Computed values

Crystal; Case; Functional; Remark; Result
2×1-reconstructed Ge(001), otherwise H-terminated; reaction CH3* + H* → CH4(g) (recombinative desorption) at neighbouring atoms of two dimers in one row (Ge-CH3 and Sn-H), periodic surface cell, 2.56 nm²; transition-state theory on RPBE//r2SCAN+rVV10; r2SCAN+rVV10 missed its lab check on barriers; "decadic logarithm of the kinetic constant for passing over the barrier, k in s⁻¹, at 300 °C -4.1; decadic logarithm of the kinetic constant for passing over the barrier, k in s⁻¹, at 400 °C -1.5; decadic logarithm of the kinetic constant for passing over the barrier, k in s⁻¹, at 500 °C 0.3"
Si(110):H (one H per top-layer Si); "reaction Si-H* + Si2Cl6 → Si-Si(SiCl3)Cl2* + HCl (ligand exchange on a hydrogen-ended surface; SiCl3 = trichlorosilyl), slab area 1.25 nm² per cell"; transition-state theory on HSE06-D3(BJ)//r2SCAN+rVV10 with a ωB97M-V cluster correction; not checked against measurements; "base-10 logarithm of the forward reaction rate constant (s⁻¹) from the adsorbed complex at 300 °C -11.5; base-10 logarithm of the forward reaction rate constant (s⁻¹) from the adsorbed complex at 400 °C -7.9"
bare Al(111); "reaction Et* + H* → C2H6 (ligand's removal by adsorbed hydrogen; following C2H6 → Et* + H*), 1.10 nm² cell"; transition-state theory on rev-vdW-DF2//r2SCAN+rVV10; not checked against measurements; "decadic logarithm of the kinetic constant for passing over the barrier, k in s⁻¹, at 100 °C 1.5; decadic logarithm of the kinetic constant for passing over the barrier, k in s⁻¹, at 200 °C 4.0; decadic logarithm of the kinetic constant for passing over the barrier, k in s⁻¹, at 300 °C 5.6; decadic logarithm of the kinetic constant for passing over the barrier, k in s⁻¹, at 400 °C 6.8"
H-precovered InN(0001); "reaction Ga(C2H5)3(g) + H* → Ga(C2H5)2* + C2H6(g) (exchange with a surface group; the molecule's C atom bonds to the surface group's H atom, and the rest of the molecule stays on the surface) at a surface In atom, H adatoms at 0.75 per surface atom, 1.30 nm² cell"; transition-state theory on rev-vdW-DF2//r2SCAN+rVV10; not checked against measurements; "log10 of the surface reaction rate constant in s⁻¹, starting from the adsorbed state, at 400 °C 4.9; log10 of the surface reaction rate constant in s⁻¹, starting from the adsorbed state, at 550 °C 6.4; log10 of the surface reaction rate constant in s⁻¹, starting from the adsorbed state, at 700 °C 7.4"